{"compound": "hydroxylated monoclinic HfO2(-111), with 2.3 terminal OH and 2.3 bridging OH per nm²", "system": "band of the rock of CH3 bonded to N (the highest in wavenumber of 3 such; one mode per cell) at the reacting site after the step O-H* + SiMe2(NMe2)2 → O-SiMe2(NMe2)* + HNMe2, 1.3 nm² cell", "method": "r2SCAN+rVV10", "remark": "such values missed their lab check in r2SCAN+rVV10; the product may have lower forms", "harmonic frequency [1/cm]": 1241}
{"compound": "AlN(10-10), with one NH2 on each top Al and one H on each top N", "system": "band of the bend of NH bonded to Al and Hf (mixed with the rock of NH2 bonded to Al; the lower in wavenumber of 2 such; one mode per cell) at the reacting site after the step N-H* + Hf(NEtMe)4 → N-Hf(NEtMe)3* + HNEtMe, 0.9 nm² cell", "method": "DFT (PBEsol)", "remark": "the product may have lower forms", "harmonic frequency [1/cm]": 670}
{"compound": "alpha-Al2O3", "space_group": "R-3c", "system": "H interstitial next to Al-site Mg, charge +2, C1 symmetry, local vibrational mode: the 2nd highest of 3, a bend or wag of H across its bond to O", "method": "HSE06 at r2SCAN's lattice", "harmonic vibrational frequency [1/cm]": 1262}
{"compound": "α-cristobalite SiO2(101) with 4.9 single silanols per nm²", "system": "band of the antisymmetric Si-Cl stretch of Cl bonded to Si (mixed with the skeletal bend at Si bonded to C, two Cl and O; one mode per cell) at the reacting site after the step O-H* + Si(nPr)Cl3 → O-Si(nPr)Cl2* + HCl, 1.6 nm² cell", "method": "rev-vdW-DF2", "remark": "such values missed their lab check in r2SCAN+rVV10; the product may have lower forms", "harmonic frequency [1/cm]": 558}
{"compound": "clean p(2×2)-reconstructed Si(100) surface with asymmetric dimers", "system": "band of the symmetric C-H stretch of CH3 bonded to N (the higher in wavenumber of 2 such; one mode per cell) at the reacting site after the step Hf(NEtMe)4 → Hf(NEtMe)3* + NEtMe*, in-plane cell area of 1.2 nm²", "method": "DFT (PBEsol)", "remark": "the product may have lower forms", "harmonic frequency [1/cm]": 2901}
{"compound": "gaseous TaH2Cl", "system": "name: chlorodihydridotantalum", "method": "ωB97X-D3(BJ)", "harmonic wavenumber of normal mode 1 of 6 in order of increasing frequency [1/cm]": 258, "harmonic wavenumber of normal mode 2 of 6 in order of increasing frequency [1/cm]": 339, "harmonic wavenumber of normal mode 3 of 6 in order of increasing frequency [1/cm]": 393, "harmonic wavenumber of normal mode 4 of 6 in order of increasing frequency [1/cm]": 679, "harmonic wavenumber of normal mode 5 of 6 in order of increasing frequency [1/cm]": 1826, "harmonic wavenumber of normal mode 6 of 6 in order of increasing frequency [1/cm]": 1858}
{"compound": "OH-terminated wurtzite ZnO(0001) (5.6 bridging OH nm⁻²)", "system": "band of the skeletal bend at Mo bonded to Cl and four O (mixed with the Zn-O stretch of OH bonded to Mo and Zn; the lower in wavenumber of 2 such; one mode per cell) at the reacting site after the step O-H* + MoO2Cl2 → O-MoO2Cl* + HCl, in-plane cell area of 1.1 nm²", "method": "rev-vdW-DF2", "remark": "such values missed their lab check in r2SCAN+rVV10; the slab has an unscreened polarization field; the product may have lower forms", "harmonic frequency [1/cm]": 336}
{"compound": "C", "space_group": "Fd-3m", "system": "H interstitial next to a C self-interstitial, charge -1, Cs symmetry, local vibrational mode: the 3rd highest of 7 found about its light atoms, a bend or wag of H across its bond to C", "method": "PBEsol at r2SCAN's lattice", "harmonic vibrational frequency [1/cm]": 1738}
{"compound": "pristine Ru(0001)", "system": "band of the antisymmetric Mo-F stretch of F bonded to Mo and Ru (one mode per cell) at the reacting site after the step MoF6 → MoF5* + F*, in-plane cell area of 1.0 nm²", "method": "DFT (PBEsol)", "remark": "such values missed their lab check in r2SCAN+rVV10; the product may have lower forms", "harmonic frequency [1/cm]": 456}
{"compound": "β-Si3N4(0001) with 6.0 NH2 and 6.0 NH per nm²", "system": "band of the symmetric N-H stretch of weakly hydrogen-bonded NH2 bonded to Si (2 modes per cell) at the reacting site after the step N-MoF5* + N2H4 → N-MoF4(NHNH2)* + HF (earlier: MoF6 binds at N-H and loses F as HF; one surface proton had also moved), 1.5 nm² cell", "method": "rev-vdW-DF2", "remark": "such values missed their lab check in r2SCAN+rVV10; the product may have lower forms", "intensity-weighted mean harmonic frequency [1/cm]": 3394}
{"compound": "4H-SiC", "system": "O interstitial next to Si-site Ti, 4H polytype, charge 0, Cs symmetry, local vibrational mode: the 2nd highest of 2, in a phonon gap", "method": "RPBE at r2SCAN's lattice", "remark": "its lab check passed, but had no case like this; the structure may be metastable in r2SCAN", "harmonic vibrational frequency [1/cm]": 667}
{"compound": "amorphous InGaZnO4 with 6.9 OH per nm²", "system": "band of the bend of OH bonded to In and Zn (the higher in wavenumber of 2 such; one mode per cell), 1.2 nm² cell", "method": "rev-vdW-DF2", "remark": "such values missed their lab check in r2SCAN+rVV10; one small patch, and a learned potential made the glass", "harmonic frequency [1/cm]": 894}